Within r²SCAN, ScCu8In3 in R3m is found to have a ⟨q_Bader⟩(Sc) of 1.58 e, a ⟨q_Bader⟩(Cu) of -0.29 e and a ⟨q_Bader⟩(In) of 0.25 e. Within r²SCAN, AgLi2P4O12 in P-1, #2 is found to have a total magnetic moment per atom of 0.00 μB per atom.